First-principles data

Sr2ZnInO5 (No. 36) | r2SCAN shifted to the HSE06 gap | refractive index at long wavelengths: 2.17 | electronic permittivity: 4.72 | refractive index at 589 nm: 2.46 | birefringence at long wavelengths: 0.456 | birefringence at 589 nm: 0.791 | onset of direct absorption at 1 per μm: 1.70 eV
Li3TaS4 (P-43m) | r2SCAN+rVV10 shifted to the HSE06 gap | refractive index at long wavelengths: 1.92 | electronic permittivity: 3.67 | refractive index at 589 nm: 1.99 | Abbe number: 18 | onset of direct absorption at 1 per μm: 4.49 eV | calculated onset above band gap: 0.32 eV
AlSiS3 (No. 162) | r2SCAN+rVV10 shifted to the HSE06 gap | refractive index at long wavelengths: 2.45 | electronic permittivity: 6.01 | refractive index at 589 nm: 2.56 | birefringence at long wavelengths: 0.297 | birefringence at 589 nm: 0.351 | Abbe number: 17
NaPb2GaBr6 (R3) | r2SCAN+rVV10 shifted to the HSE06 gap | refractive index at long wavelengths: 2.12 | electronic permittivity: 4.50 | refractive index at 589 nm: 2.24 | birefringence at long wavelengths: 0.011 | birefringence at 589 nm: 0.010 | Abbe number: 13
C18H22NiO14 (No. 2) | r2SCAN+rVV10 shifted to the HSE06 gap | refractive index at long wavelengths: 1.73 | electronic permittivity: 2.99 | refractive index at 589 nm: 1.77 | birefringence at long wavelengths: 0.363 | birefringence at 589 nm: 0.411 | Abbe number: 22
Na2Y2B2TeO10 (No. 14) | r2SCAN shifted to the HSE06 gap | refractive index at long wavelengths: 1.75 | electronic permittivity: 3.06 | refractive index at 589 nm: 1.77 | birefringence at long wavelengths: 0.019 | birefringence at 589 nm: 0.020 | Abbe number: 50
CsRbEu2Sb2 (P4mm) | r2SCAN+rVV10 shifted to the HSE06 gap | refractive index at long wavelengths: 2.47 | electronic permittivity: 6.10 | refractive index at 589 nm: 2.32 | birefringence at long wavelengths: 0.119 | birefringence at 589 nm: 0.153 | onset of direct absorption at 1 per μm: 1.52 eV
Tl2OsCl4F2 (No. 12) | r2SCAN+rVV10 shifted to the HSE06 gap | refractive index at long wavelengths: 2.07 | electronic permittivity: 4.30 | refractive index at 589 nm: 2.25 | birefringence at long wavelengths: 0.175 | birefringence at 589 nm: 0.385 | onset of direct absorption at 1 per μm: 2.13 eV
Ba2UPuO6 (No. 87) | r2SCAN+U shifted to the HSE06 gap | refractive index at long wavelengths: 2.11 | electronic permittivity: 4.47 | refractive index at 589 nm: 2.24 | birefringence at long wavelengths: 0.055 | birefringence at 589 nm: 0.087 | onset of direct absorption at 1 per μm: 2.73 eV
Na2Li2NiTeO6 (No. 5) | r2SCAN+U shifted to the HSE06 gap | refractive index at long wavelengths: 1.79 | electronic permittivity: 3.21 | refractive index at 589 nm: 1.82 | birefringence at long wavelengths: 0.041 | birefringence at 589 nm: 0.047 | Abbe number: 40
Al2SnSe4 (No. 66) | r2SCAN+rVV10 shifted to the HSE06 gap | refractive index at long wavelengths: 2.85 | electronic permittivity: 8.10 | refractive index at 589 nm: 3.21 | birefringence at long wavelengths: 0.151 | birefringence at 589 nm: 0.302 | onset of direct absorption at 1 per μm: 2.67 eV
MgGe(PO4)2 (C2/m) | r2SCAN shifted to the HSE06 gap | refractive index at long wavelengths: 1.68 | electronic permittivity: 2.83 | refractive index at 589 nm: 1.69 | birefringence at long wavelengths: 0.030 | birefringence at 589 nm: 0.030 | Abbe number: 75
K5Se3 (I4/m) | r2SCAN+rVV10 shifted to the HSE06 gap | refractive index at long wavelengths: 1.93 | electronic permittivity: 3.73 | refractive index at 589 nm: 2.01 | birefringence at long wavelengths: 0.129 | birefringence at 589 nm: 0.184 | onset of direct absorption at 1 per μm: 3.59 eV
Rb2K2PdO4 (No. 12) | r2SCAN shifted to the HSE06 gap | refractive index at long wavelengths: 2.16 | electronic permittivity: 4.68 | refractive index at 589 nm: 2.58 | birefringence at long wavelengths: 0.553 | birefringence at 589 nm: 1.847 | onset of direct absorption at 1 per μm: 1.49 eV
Na2TlCl3 (No. 26) | r2SCAN shifted to the HSE06 gap + spin-orbit coupling | refractive index at long wavelengths: 1.83 | electronic permittivity: 3.36 | refractive index at 589 nm: 1.89 | birefringence at long wavelengths: 0.015 | birefringence at 589 nm: 0.018 | Abbe number: 22
CsNiInF6 (No. 74) | r2SCAN+U shifted to the HSE06 gap | refractive index at long wavelengths: 1.49 | electronic permittivity: 2.22 | refractive index at 589 nm: 1.50 | birefringence at long wavelengths: 0.017 | birefringence at 589 nm: 0.018 | Abbe number: 67
Al2(B3O7)(OH) (No. 62) | r2SCAN shifted to the HSE06 gap | refractive index at long wavelengths: 1.47 | electronic permittivity: 2.16 | refractive index at 589 nm: 1.48 | birefringence at long wavelengths: 0.064 | birefringence at 589 nm: 0.066 | Abbe number: 78
Pb2OBrF (Cmme) | r2SCAN shifted to the HSE06 gap | refractive index at long wavelengths: 2.18 | electronic permittivity: 4.76 | refractive index at 589 nm: 2.27 | birefringence at long wavelengths: 0.042 | birefringence at 589 nm: 0.047 | Abbe number: 19
MoOBr3 (No. 14) | r2SCAN+U+rVV10 shifted to the HSE06 gap | refractive index at long wavelengths: 2.43 | electronic permittivity: 5.91 | refractive index at 589 nm: 3.02 | birefringence at long wavelengths: 0.171 | birefringence at 589 nm: 0.522 | onset of direct absorption at 1 per μm: 2.04 eV
Sr3PdSi2 (No. 14) | r2SCAN shifted to the HSE06 gap | refractive index at long wavelengths: 4.86 | electronic permittivity: 23.6 | refractive index at 589 nm: 3.08 | birefringence at long wavelengths: 1.472 | birefringence at 589 nm: 0.471 | onset of direct absorption at 1 per μm: 0.36 eV
Cs3Pb2PaO6 (No. 164) | r2SCAN shifted to the HSE06 gap | refractive index at long wavelengths: 2.03 | electronic permittivity: 4.13 | refractive index at 589 nm: 2.11 | birefringence at long wavelengths: 0.044 | birefringence at 589 nm: 0.056 | Abbe number: 17
Ba3Se4I2 (No. 15) | r2SCAN+rVV10 shifted to the HSE06 gap | refractive index at long wavelengths: 2.25 | electronic permittivity: 5.05 | refractive index at 589 nm: 2.40 | birefringence at long wavelengths: 0.205 | birefringence at 589 nm: 0.333 | onset of direct absorption at 1 per μm: 2.71 eV
CaAl2Si6O16 (No. 1) | r2SCAN shifted to the HSE06 gap | refractive index at long wavelengths: 1.51 | electronic permittivity: 2.27 | refractive index at 589 nm: 1.51 | birefringence at long wavelengths: 0.018 | birefringence at 589 nm: 0.019 | Abbe number: 80
C14H42CdN4O16 (No. 5) | r2SCAN+rVV10 shifted to the HSE06 gap | refractive index at long wavelengths: 1.57 | electronic permittivity: 2.48 | refractive index at 589 nm: 1.59 | birefringence at long wavelengths: 0.054 | birefringence at 589 nm: 0.057 | Abbe number: 61